DFT results

According to transition-state theory on HSE06-D3(BJ)//r²SCAN+rVV10 with a CCSD(T) cluster correction, the reaction BCl3(g) → BCl2* + Cl* (dissociative adsorption) at two bonded surface atoms (bare Si and bare Si) on otherwise H-covered Si(110) (1.25 nm² cell) (remark: r2SCAN+rVV10 missed its lab check on barriers; a barrierless path may exist) has a log10 of the rate in s⁻¹ per unoccupied site for gas-phase reactant at 1 Torr crossing the barrier at 400 °C of 3.6, a log10 of the rate in s⁻¹ per unoccupied site for gas-phase reactant at 1 Torr crossing the barrier at 600 °C of 3.3, a log10 of the rate in s⁻¹ per unoccupied site for gas-phase reactant at 1 Torr crossing the barrier at 800 °C of 3.1, a log10 of the rate in s⁻¹ per unoccupied site for gas-phase reactant at 1 Torr crossing the barrier at 1000 °C of 3.1, a base-10 logarithm of the rate constant (s⁻¹) at 400 °C, with the adsorbed state as the initial state of 11.4 and a base-10 logarithm of the rate constant (s⁻¹) at 600 °C, with the adsorbed state as the initial state of 11.6.

At the transition-state theory on RPBE//r²SCAN+rVV10 level, the etch step (*Ge)(*GeH)(*Si)Si(OH) + HBr(g) → (*Ge)(*GeH)(*Si)SiBr + H2O(g) (HBr replacing OH) on (100)-oriented Si0.5Ge0.5 with every surface dimer passivated as Si–OH and Ge–H, on alternate sides of the dimer row (silicon atom with starting bonds of 1.66 Å to oxygen, 2.36 Å to silicon and 2.40 and 2.47 Å to germanium, losing the 1.66 Å bond, 1.22 nm² simulation cell) (remark: r2SCAN+rVV10 missed its lab check on barriers; one random arrangement of the alloy) shows a log10 of the forward rate per vacant site (s⁻¹) from the gas at a reactant partial pressure of 1 Torr and 25 °C of -12.0, a log10 of the forward rate per vacant site (s⁻¹) from the gas at a reactant partial pressure of 1 Torr and 250 °C of -6.0 and a log10 of the forward rate per vacant site (s⁻¹) from the gas at a reactant partial pressure of 1 Torr and 600 °C of -2.7.

At the transition-state theory on r²SCAN+rVV10 level, the ligand transfer F* + SiHCl(CH3)2 → Cl* + SiHF(CH3)2, which hands Cl to a top La atom (originally bonded to 9 F) on LaF3(0001) surface (A = 1.33 nm² per surface cell) (remark: this method missed its lab check on barriers) shows a base-10 logarithm of the forward rate per unoccupied site in s⁻¹, from the gas at 1 Torr, 150 °C of -0.4, a base-10 logarithm of the forward rate per unoccupied site in s⁻¹, from the gas at 1 Torr, 250 °C of -0.3, a base-10 logarithm of the forward rate per unoccupied site in s⁻¹, from the gas at 1 Torr, 350 °C of -0.3, a base-10 logarithm of the forward rate constant in s⁻¹ at 150 °C, with the adsorbed state as the initial state of 5.1, a base-10 logarithm of the forward rate constant in s⁻¹ at 250 °C, with the adsorbed state as the initial state of 6.4 and a base-10 logarithm of the forward rate constant in s⁻¹ at 350 °C, with the adsorbed state as the initial state of 7.3.

According to transition-state theory on ωB97M-V//r²SCAN+rVV10, the etch step CHF3(g) → CF2 (near the surface, with no covalent bond to it) + F (on 1 Hf) + H (on 1 O) (CHF3 breaking its C-F bond) on bare monoclinic HfO2(-111) (1.31 nm² cell) (remark: not checked against measurements; a lower path may exist) has a base-10 logarithm of the forward rate per unoccupied site in s⁻¹, from the gas at 1 Torr, 250 °C of -1.5, a base-10 logarithm of the forward rate per unoccupied site in s⁻¹, from the gas at 1 Torr, 600 °C of 0.2, a base-10 logarithm of the forward rate constant in s⁻¹ at 25 °C, with the adsorbed state as the initial state of -4.8, a base-10 logarithm of the forward rate constant in s⁻¹ at 250 °C, with the adsorbed state as the initial state of 2.9 and a base-10 logarithm of the forward rate constant in s⁻¹ at 600 °C, with the adsorbed state as the initial state of 7.1.

At the transition-state theory on r²SCAN+rVV10 level, the etch step (*N)2SiF2 + H2O(g) → (*N)SiF2(OH) + *NH (H2O breaking the Si-N back bond; once the site has reacted with 1 HF) on a-Si3N4 with 4.3 NH2/nm² and 4.3 NH/nm² (central Si with r(Si–F) = 1.59, 1.61 Å and r(Si–N) = 1.73, 1.75 Å before reaction, scissile bond 1.73 Å, A_cell = 1.16 nm²) (remark: this method missed its lab check on barriers; its edge-sharing tetrahedra may be unusually reactive; one patch of a glass that a learned potential made; one site of one small amorphous model; the surface is metastable, as it has a lower form) shows a log10 of the forward rate per vacant site (s⁻¹) from the gas at a reactant partial pressure of 1 Torr and 25 °C of -17.3, a log10 of the forward rate per vacant site (s⁻¹) from the gas at a reactant partial pressure of 1 Torr and 250 °C of -9.2, a log10 of the forward rate per vacant site (s⁻¹) from the gas at a reactant partial pressure of 1 Torr and 600 °C of -4.7, a log10 of the forward rate constant (s⁻¹) at 25 °C, starting from the adsorbed reactant of -14.6, a log10 of the forward rate constant (s⁻¹) at 250 °C, starting from the adsorbed reactant of -3.3 and a log10 of the forward rate constant (s⁻¹) at 600 °C, starting from the adsorbed reactant of 2.7.

According to transition-state theory on ωB97M-V//r²SCAN+rVV10, the reaction O-SiHMe2* + H2O → O-SiMe2(OH)* + H2 (co-reactant's ligand exchange; following O-H* + SiH2Me2 → O-SiHMe2* + H2; the grafted Si is bonded to one O of the surface) on amorphous SiO2 with 4.1 OH per nm² (1.45 nm² cell) (remark: r2SCAN+rVV10 missed its lab check on barriers; one patch of a glass that a learned potential made) has a log10 of the rate in s⁻¹ per unoccupied site for gas-phase reactant at 1 Torr crossing the barrier at 100 °C of -12.1, a log10 of the rate in s⁻¹ per unoccupied site for gas-phase reactant at 1 Torr crossing the barrier at 200 °C of -9.4, a log10 of the rate in s⁻¹ per unoccupied site for gas-phase reactant at 1 Torr crossing the barrier at 300 °C of -7.7, a log10 of the rate in s⁻¹ per unoccupied site for gas-phase reactant at 1 Torr crossing the barrier at 400 °C of -6.5, a base-10 logarithm of the rate constant (s⁻¹) at 100 °C, with the adsorbed state as the initial state of -7.9 and a base-10 logarithm of the rate constant (s⁻¹) at 200 °C, with the adsorbed state as the initial state of -4.1.

According to transition-state theory on RPBE//r²SCAN+rVV10, the reaction H2O(g) → OH* + H* (dissociative adsorption) at the two atoms of one dimer (bare Ge and bare Ge) on clean Ge(001)-(2×1) surface (lateral cell area of 2.56 nm²) (remark: r2SCAN+rVV10 missed its lab check on barriers) has a log10 of the rate in s⁻¹ per unoccupied site for gas-phase reactant at 1 Torr crossing the barrier at 300 °C of -3.7, a log10 of the rate in s⁻¹ per unoccupied site for gas-phase reactant at 1 Torr crossing the barrier at 400 °C of -2.8 and a log10 of the rate in s⁻¹ per unoccupied site for gas-phase reactant at 1 Torr crossing the barrier at 500 °C of -2.1.

At the transition-state theory on rev-vdW-DF2//r²SCAN+rVV10 level, the etch step *PH + HI(g) → I (on 1 P) + *PH-H (HI splitting its H-I bond) on InP(100)-(2×2), ending in P dimers with one H each (1.39 nm² cell) (remark: not checked against measurements; a lower path may exist) shows a base-10 logarithm of the forward rate per unoccupied site in s⁻¹, from the gas at 1 Torr, 25 °C of -5.9, a base-10 logarithm of the forward rate per unoccupied site in s⁻¹, from the gas at 1 Torr, 250 °C of -2.3, a base-10 logarithm of the forward rate per unoccupied site in s⁻¹, from the gas at 1 Torr, 600 °C of -0.2, a base-10 logarithm of the forward rate constant in s⁻¹ at 25 °C, with the adsorbed state as the initial state of -0.7, a base-10 logarithm of the forward rate constant in s⁻¹ at 250 °C, with the adsorbed state as the initial state of 5.1 and a base-10 logarithm of the forward rate constant in s⁻¹ at 600 °C, with the adsorbed state as the initial state of 8.2.

According to transition-state theory on rev-vdW-DF2//r²SCAN+rVV10, the reaction NH2(g) + H* → NH3(g) (abstraction by a radical) at a surface Si atom on 4H-SiC(0001):H surface (lateral cell size 0.98 nm²) (remark: r2SCAN+rVV10 missed its lab check on barriers) has a log10 of the gas-surface reaction rate per available site (s⁻¹) at a reactant partial pressure of 1 Torr and 1100 °C of 4.7, a log10 of the gas-surface reaction rate per available site (s⁻¹) at a reactant partial pressure of 1 Torr and 1350 °C of 4.8 and a log10 of the gas-surface reaction rate per available site (s⁻¹) at a reactant partial pressure of 1 Torr and 1600 °C of 4.8.